{"formula": "adlayer of Cp on Al/Cu-terminated η2-CuAl(001) (axes b < c < a)", "case": "slab area 1.48 × 10⁻¹⁴ cm² per cell", "xc": "r2SCAN+rVV10//rev-vdW-DF2", "remark": "not checked against measurements", "average formation energy per adsorbate at a coverage of 4.7 nm⁻², relative to gas-phase CH4 and H2 [eV]": 6.36}
{"formula": "SiH2CH3* dissociating to CH3* + SiH2* on Mo/Si-terminated tetragonal MoSi2 (110)", "xc": "r2SCAN+rVV10//rev-vdW-DF2", "remark": "not checked against measurements", "reaction energy with each species adsorbed separately [eV]": 0.14}
{"formula": "niobium nitride", "sg": "P-6m2, No. 187", "case": "vacancy-mediated Sb diffusion, N-substitutional, in a pair with V_N, rich limits at Δμi = 0 or zero vacancy formation energy, whichever is reached first, without other compounds", "xc": "PBEsol on r2SCAN geometries", "remark": "the same calculation in r2SCAN missed its lab check; a structure wasn't relaxed in its final electronic state; diffusion in real samples may be far faster", "activation energy for diffusion including vacancy formation in the niobium-rich limit [eV]": 5.48, "activation energy for diffusion including vacancy formation in the nitrogen-rich limit [eV]": 8.14}
{"formula": "alpha-cristobalite SiO2 (101) surface bearing 4.9 F per square nanometre", "case": "etch step (*O)2SiF2 + Cl(g) → (*O)SiClF2 + *O• (Cl• breaking the Si-O back bond, from the Si side; once the site has reacted with 1 HF), periodic surface cell, 1.63 nm² in area", "xc": "HSE06-D3(BJ)//r2SCAN+rVV10 with a CCSD(T) cluster correction", "remark": "this method missed its lab check on barriers; semilocal DFT tends to lower or remove radicals' barriers; without the halogen atom's spin-orbit coupling", "TS energy relative to separated reactants [eV]": 1.94}
{"formula": "4H-SiC", "sg": "P63mc", "case": "Mg on Si's site next to interstitial C, 4H polytype, charge -2, on the Si site with 4 C at 1.88 to 1.89 Å and the C site with 4 Si at 1.88 to 1.90 Å", "xc": "DFT-r2SCAN", "remark": "such values missed their lab check; the frozen core may make Si's shifts 10 to 20% too large", "Si 2p BE shift vs. defect-free bulk in the initial-state approximation (single atom 3.9 Å from the defect centre, higher-valued of 2 environments at this distance) [eV]": -0.79}
{"formula": "Si–O bond cleavage in Si(OSiH3)F2-OSiH3 (a cluster model of SiO2) by OH⁻ in aqueous solution", "case": "1 extra explicit H2O, 1 M etchant, associative mechanism", "xc": "r2SCAN-D4/SMD//B3LYP-D4", "remark": "this method missed its lab check; in ωB97M-V/SMD it lies below a neighboring minimum, so is no barrier from that side; with so few waters the separated reactants lie too high, so the etchant seems too reactive", "Gibbs free energy of the first transition state (Si-O bond formation and H transfer) relative to the separated reactants at 25 °C [kJ mol⁻¹]": 17.3}
{"formula": "Cl on an O dangling-bond site (one Si backbond) near the interface of a-SiO2 on a MoS2 monolayer", "case": "d_int = 0.5 Å (in a-SiO2, from interface #1)", "xc": "HSE06+D3(BJ)", "remark": "one site in one model; shallow levels aren't counted", "charge state stable throughout the bandgap of single-layer MoS2 [e]": 0.00}
{"formula": "GaAlSb2", "sg": "P-4m2, No. 115", "case": "K_Ga, ordered alloy", "xc": "DFT-HSE06", "remark": "a further charge may be stable", "most positive stable charge state [e]": 0.00, "q_min (lowest stable charge state) [e]": -2}
{"formula": "amorphous In-Ga-Zn oxide (In:Ga:Zn = 1:3:2)", "case": "O atom (bonded to 1 In, 1 Ga and 2 Zn; 3.44 Å from the defect) at an O vacancy (charge 0; the missing O was bonded to 1 In and 2 Zn; nearest metals Zn at 1.8 Å, In at 1.8 Å, Zn at 1.8 Å, In at 3.4 Å and In at 3.4 Å)", "xc": "HSE06 on r2SCAN geometries", "remark": "such values missed their lab check; a learned potential made the glass", "C_Q(¹⁷O) [MHz]": 2.64}
{"formula": "molybdenum monocarbide", "sg": "P-6m2, No. 187", "case": "vacancy-mediated Au diffusion, substituting for Mo, as a complex with a vacant Mo site", "xc": "DFT-r2SCAN", "remark": "this method missed its lab check", "Q at fixed vacancy concentration [eV]": 2.48}
{"formula": "amorphous gallium zinc oxide with an atomic Ga:Zn ratio of 5:1", "case": "Ga atom (bonded to 4 O; 2.98 Å from the defect) at interstitial H (charge -1; as H on metal; nearest metals Zn at 1.6 Å, Ga at 1.7 Å, Ga at 3.0 Å, Ga at 3.1 Å and Ga at 3.6 Å)", "xc": "LAK on r2SCAN geometries", "remark": "such values missed their lab check; a learned potential made the glass; usually not the lowest form at this charge; the sign means little, as η is near 1", "⁷¹Ga quadrupolar coupling constant C_Q [MHz]": -19.0}
{"formula": "the reaction MoCl4* → MoCl3* + Cl* on Mo(321) precovered with 5.4 Si per nm²", "case": "1.11 nm² cell", "xc": "r2SCAN+rVV10//rev-vdW-DF2", "remark": "the same calculation in rev-vdW-DF2 missed its lab check on clean surfaces' barriers", "apparent activation energy relative to the gas-phase reactant [eV]": -3.69, "ΔEa,app (covered − clean), with gas-phase reference states [eV]": 2.47}
{"formula": "adsorbate-free Rh(111) surface", "case": "ordered monolayer of the phosphonic acid C2H7O3P (R-PO(OH)2 → RPO3H* + ½ H2, R = ethyl), 1-molecule cell, 3.22 molecules/nm²", "xc": "rev-vdW-DF2", "remark": "not checked against measurements", "average reaction energy per adsorbate (uncoated surface and gas as reference, negative = favourable) [eV]": -1.60, "SAM formation energy per area vs the unfunctionalized surface and gas-phase precursor (favorable when negative) [eV/nm²]": -5.1, "work function Φ of the uncoated substrate [eV]": 5.46}
{"formula": "hafnium disilicide", "sg": "Cmcm, No. 63", "case": "free-standing wire, 0.47 nm across and running along [100],, 4 atoms/cell, cell formula HfSi3", "xc": "DFT-r2SCAN", "remark": "magnetic here, unlike the bulk, perhaps spuriously", "mean change in bond length after relaxation, relative to the as-cut structure [%]": -6.9, "maximum wire width measured from nucleus to nucleus [Å]": 2.8}
{"formula": "HCl-induced splitting of GaF2(H2O)-OGa(OH)2(H2O) (Ga2O3 model cluster) at its Ga–O bond under aqueous conditions", "case": "pathway with the new ligand coordinating to the metal first, 3 additional explicit waters, preformed etchant complex at 1 mol/L", "xc": "LC-ωPBE-D3(BJ)/SMD//B3LYP-D4", "remark": "this method missed its lab check; includes the metal's uptake of water; the metal may hold too few waters; forms with a further bridge, which can be much lower, were left out", "free energy of the pre-reaction complex with respect to the isolated reactants at 25 °C [kJ mol⁻¹]": -42.1, "Gibbs energy of activation Δ‡G for TS1 measured from the isolated reactants (formation of the Ga-Cl bond, 25 °C) [kJ mol⁻¹]": -10.9, "G(TS2) − G(separated reactants) for the Ga–O bond-breaking step at 25 °C [kJ mol⁻¹]": -15.4}
{"formula": "the reaction CH2C(CH)CH2* → CH2C(CH)CH* + H* on Al/Ru-terminated RuAl(110)", "xc": "rev-vdW-DF2", "C-H separation at the saddle point for the dissociating bond [Å]": 1.61, "magnitude of the TS imaginary frequency with the slab atoms held fixed [cm^-1]": 846, "q_Bader(ads) at the TS [e]": -1.26, "zero-point vibrational energy correction to the forward reaction barrier [eV]": -0.15}
{"formula": "2H-WSe2 (P63/mmc) with Cl on 1.56% of the Se sites (5.0×10²⁰ cm⁻³)", "case": "bulk layered crystal, periodic array of neutral dopants, at the undoped r2SCAN+rVV10 lattice, no spin-orbit coupling", "xc": "LAK on r2SCAN+rVV10 geometries", "remark": "not checked against measurements", "VBM shift upon doping, with host-core alignment [eV]": -0.023, "valence-band-edge spectral weight after doping [%]": 99, "fraction of the valence band edge state on chlorine [%]": 0.2, "valence-band-edge spin splitting ΔEv (minority − majority) [eV]": 0.013, "dopant-induced CB edge shift (host-core reference) [eV]": -0.057, "Bloch character retained by the conduction band edge [%]": 90}
{"formula": "one Cl atom on free-standing bicrystalline graphene with a 21.8° misorientation (pentagon-heptagon tilt boundary)", "xc": "transition-state theory on r2SCAN+rVV10", "remark": "not checked against measurements; bonds of the sheet break open; a lower site may be missing; the atom probably desorbs more easily than it passes; rough, by a factor of ten or more; no tunnelling", "log10 of the rate constant in s⁻¹ for crossing the barrier through the sheet from the landing site at 25 °C": -134.4, "log10 k₀ (s⁻¹) for barrier crossing through the sheet from the landing site at 25 °C": 11.0, "log10 of the rate constant in s⁻¹ for crossing the barrier through the sheet from the landing site at 400 °C": -53.2, "log10 k₀ (s⁻¹) for barrier crossing through the sheet from the landing site at 400 °C": 11.2}
{"formula": "clean AlN(10-10)", "case": "C atom (in C10H24N3W; bonded to N and 3 C; one of 2 alike) of reacted W(NtBu)2(NMe2)2 (split into C10H24N3W (on Al and N) and C2H6N (on Al)), surface coverage 0.59 nm⁻²", "xc": "r2SCAN ΔSCF on r2SCAN+rVV10 geometries", "remark": "its lab check passed, but had no case like this; other products may be lower", "C 1s binding energy (referenced to the vacuum level of the adsorbate-free surface, calibrated to one measured line) [eV]": 291.25}
{"formula": "amorphous indium gallium oxide with an atomic In:Ga ratio of 3:1", "case": "O atom (of a hydroxyl; neighbours In at 2.29 Å (which has 6 O), In at 2.40 Å (6 O), In at 2.44 Å (6 O); H at 0.981 Å; 0.98 Å from the defect) at interstitial H (charge +1; as a hydroxyl; nearest metals In at 2.5 Å, In at 2.7 Å, In at 2.9 Å, In at 3.2 Å and In at 3.3 Å)", "xc": "HSE06 ΔSCF on r2SCAN geometries", "remark": "a learned potential made the glass; without the cell's charged background, about 0.2 eV higher per unit of positive charge", "O 1s core-level shift (CLS) from the mean O binding energy in the pristine film [eV]": 1.33}
{"formula": "monoclinic HfO2", "sg": "P21/c", "case": "Nb on Hf's site next to interstitial N, in its lowest form at each charge", "xc": "DFT-r2SCAN", "remark": "not checked against measurements", "lowest eigenvalue of the elastic dipole tensor in charge state 0 (positive for lattice expansion) [eV]": -2.6, "intermediate principal elastic dipole component, charge 0 (sign convention: positive = expansive) [eV]": 4.4, "P1 in the 0 charge state (elastic dipole principal values ordered P1 ≥ P2 ≥ P3, positive for dilatation of the crystal) [eV]": 10.4}
{"formula": "amorphous In-Ga-Zn oxide (In:Ga:Zn = 5:1:6)", "case": "O atom (bonded to 1 In, 1 Ga and 2 Zn; to 1 In and 3 Zn without the defect; 3.43 Å from the defect) at an O vacancy holding one H (charge +1; as H on metal; the missing O was bonded to 4 Zn; nearest metals Zn at 1.9 Å, Zn at 1.9 Å, Zn at 1.9 Å, Zn at 2.2 Å and Ga at 3.4 Å)", "xc": "DFT-r2SCAN", "remark": "not checked against measurements; a learned potential made the glass; without the cell's charged background, about 0.2 eV higher per unit of positive charge; with the core hole its sign may differ", "initial-state chemical shift of the O 1s binding energy from its mean in the defect-free film [eV]": -0.31, "O 1s binding energy shift without final-state effects, relative to the same atom in the absence of the defect [eV]": 0.30}
{"formula": "bare hexagonal La2O3(0001)", "case": "ordered monolayer of the carboxylic acid C13H26O2 (R-COOH → RCOO* + H*, R = dodecyl, H* on a surface anion), 3.74 molecules per nm², 2 per cell", "xc": "rev-vdW-DF2", "remark": "not checked against measurements; includes a rearrangement of the surface", "average reaction energy per adsorbate (uncoated surface and gas as reference, negative = favourable) [eV]": -2.84, "SAM formation energy per area vs the unfunctionalized surface and gas-phase precursor (favorable when negative) [eV/nm²]": -10.6}
{"formula": "dimer-reconstructed diamond(100)-(2×1) capped with one H per dimer atom", "case": "etch step (*C)2(*CH)CH + HF(g) + HF(g) → (*C)2(*CH)CF + HF(g) + H2(g) (HF replacing H, with a second HF as the proton's relay), simulation box with 1.01 nm² in-plane area", "xc": "r2SCAN+rVV10", "remark": "the saddle may be that of another motion", "out-of-plane dipole change per cell at the transition state (relative to the surface before reaction, positive outwards) [e Å]": -1.43}